DFT results

[harmonic transition-state theory on r2SCAN+rVV10//rev-vdW-DF2] surface reaction CH3C(O)2CHC(CH3)O(ads) → acac(ads) + O(ads) on Rh(111), acac: acetylacetonate (remark: the same calculation in rev-vdW-DF2 missed its lab check on barriers; the slab's lower magnetic state isn't used): base-10 logarithm of the forward reaction rate constant in s⁻¹ at 200 °C = 11.4, base-10 logarithm of the forward reaction rate constant in s⁻¹ at 300 °C = 11.5, base-10 logarithm of the forward reaction rate constant in s⁻¹ at 400 °C = 11.6, base-10 logarithm of the per-site reverse rate constant in s⁻¹ at 300 °C and unit coverages = 2.9
[harmonic transition-state theory on RPBE//rev-vdW-DF2] surface reaction cyclo[C(CH2CH3)CH2CH2CH2CH2](ads) → cyclo[C(CH2CH3)CH2CH2CH2CH](ads) + H(ads) on Ru(10-11): base-10 logarithm of the forward reaction rate constant in s⁻¹ at 200 °C = 12.4, base-10 logarithm of the forward reaction rate constant in s⁻¹ at 300 °C = 12.5, base-10 logarithm of the forward reaction rate constant in s⁻¹ at 400 °C = 12.5, base-10 logarithm of the per-site reverse rate constant in s⁻¹ at 300 °C and unit coverages = 7.6
[harmonic transition-state theory on rev-vdW-DF2] C2H4* dissociation to CH2CH* + H* at the (211) surface of iridium (remark: this method missed its lab check on barriers): base-10 logarithm of the forward reaction rate constant in s⁻¹ at 200 °C = 10.9, base-10 logarithm of the forward reaction rate constant in s⁻¹ at 300 °C = 11.2, base-10 logarithm of the forward reaction rate constant in s⁻¹ at 400 °C = 11.5, base-10 logarithm of the per-site reverse rate constant in s⁻¹ at 300 °C and unit coverages = 7.3, log10 of the reaction probability per gas-surface collision at 300 °C = 0.0
[harmonic transition-state theory on RPBE//rev-vdW-DF2] elementary step Al(CH3)I2* + * → AlI2* + CH3* on Al-terminated Al3Ti(110): base-10 logarithm of the forward reaction rate constant in s⁻¹ at 200 °C = 8.6, base-10 logarithm of the forward reaction rate constant in s⁻¹ at 300 °C = 9.2, base-10 logarithm of the forward reaction rate constant in s⁻¹ at 400 °C = 9.6, base-10 logarithm of the per-site reverse rate constant in s⁻¹ at 300 °C and unit coverages = 9.8, log10 of the reaction probability per gas-surface collision at 300 °C = -0.2
[harmonic transition-state theory on optB88-vdW//rev-vdW-DF2] CH3NH2(a) → CH3(a) + NH2(a) on the molybdenum (321) surface (remark: the same calculation in rev-vdW-DF2 missed its lab check on barriers): base-10 logarithm of the forward reaction rate constant in s⁻¹ at 200 °C = 2.3, base-10 logarithm of the forward reaction rate constant in s⁻¹ at 300 °C = 4.3, base-10 logarithm of the forward reaction rate constant in s⁻¹ at 400 °C = 5.6, base-10 logarithm of the per-site reverse rate constant in s⁻¹ at 300 °C and unit coverages = -11.9, log10 of the reaction probability per gas-surface collision at 300 °C = -0.6
[harmonic transition-state theory on rev-vdW-DF2] the reaction Ta(NH2)F4* → TaF4* + NH2* on N-terminated ε-TaN(10-11) (remark: this method missed its lab check on barriers; an earlier saddle may be higher): base-10 logarithm of the forward reaction rate constant in s⁻¹ at 200 °C = 7.9, base-10 logarithm of the forward reaction rate constant in s⁻¹ at 300 °C = 8.9, base-10 logarithm of the forward reaction rate constant in s⁻¹ at 400 °C = 9.6, base-10 logarithm of the per-site reverse rate constant in s⁻¹ at 300 °C and unit coverages = 2.6
[harmonic transition-state theory on rev-vdW-DF2] reaction of adsorbed Al(C2H5)3F with adsorbed TiF3 to give adsorbed Al(C2H5)2F and adsorbed Ti(C2H5)F3 on Al-terminated γ-TiAl(110) (remark: this method missed its lab check on barriers; a lower minimum lies just before the saddle): log10 of the forward reaction rate per site in s⁻¹ at unit coverages and 200 °C = 5.2, log10 of the forward reaction rate per site in s⁻¹ at unit coverages and 300 °C = 6.5, log10 of the forward reaction rate per site in s⁻¹ at unit coverages and 400 °C = 7.5
[harmonic transition-state theory on optB88-vdW//rev-vdW-DF2] elementary step PF2* + * → PF* + F* on CoSi2(111) with Si termination (remark: the same calculation in rev-vdW-DF2 missed its lab check on barriers): base-10 logarithm of the forward reaction rate constant in s⁻¹ at 200 °C = 7.9, base-10 logarithm of the forward reaction rate constant in s⁻¹ at 300 °C = 8.9, base-10 logarithm of the forward reaction rate constant in s⁻¹ at 400 °C = 9.5, base-10 logarithm of the per-site reverse rate constant in s⁻¹ at 300 °C and unit coverages = 1.9
[harmonic transition-state theory on rev-vdW-DF2] *CH2CHNH → *CH2CHN + *H on the Al/Ni-terminated NiAl(110) facet (remark: this method missed its lab check on barriers): base-10 logarithm of the forward reaction rate constant in s⁻¹ at 200 °C = 4.2, base-10 logarithm of the forward reaction rate constant in s⁻¹ at 300 °C = 6.1, base-10 logarithm of the forward reaction rate constant in s⁻¹ at 400 °C = 7.4, base-10 logarithm of the per-site reverse rate constant in s⁻¹ at 300 °C and unit coverages = 3.7
[harmonic transition-state theory on r2SCAN+rVV10//rev-vdW-DF2] SiFI* dissociation into SiI* and F* on the Si-terminated C49-TiSi2(021) surface (a < c < b) (remark: the same calculation in rev-vdW-DF2 missed its lab check on barriers): base-10 logarithm of the forward reaction rate constant in s⁻¹ at 200 °C = 3.2, base-10 logarithm of the forward reaction rate constant in s⁻¹ at 300 °C = 4.9, base-10 logarithm of the forward reaction rate constant in s⁻¹ at 400 °C = 6.1, base-10 logarithm of the per-site reverse rate constant in s⁻¹ at 300 °C and unit coverages = 2.7
[harmonic transition-state theory on optB88-vdW//rev-vdW-DF2] the reaction Ti(HCl)NCl3* → TiNCl3* + HCl* on N/Ti-terminated TiN(100) (remark: the same calculation in rev-vdW-DF2 missed its lab check on barriers; freeing the products takes more than this barrier; only an estimate, as no saddle converged; a reactant or product has no intact minimum): base-10 logarithm of the forward reaction rate constant in s⁻¹ at 200 °C = 10.2, base-10 logarithm of the forward reaction rate constant in s⁻¹ at 300 °C = 10.6, base-10 logarithm of the forward reaction rate constant in s⁻¹ at 400 °C = 10.9
[harmonic transition-state theory on rev-vdW-DF2] CH3NH2(a) → CH3NH(a) + H(a) on the Si-terminated (112) face of the tetragonal polymorph of MoSi2 (remark: this method missed its lab check on barriers): base-10 logarithm of the forward reaction rate constant in s⁻¹ at 200 °C = 5.1, base-10 logarithm of the forward reaction rate constant in s⁻¹ at 300 °C = 6.4, base-10 logarithm of the forward reaction rate constant in s⁻¹ at 400 °C = 7.4, base-10 logarithm of the per-site reverse rate constant in s⁻¹ at 300 °C and unit coverages = 0.5, log10 of the reaction probability per gas-surface collision at 300 °C = -0.3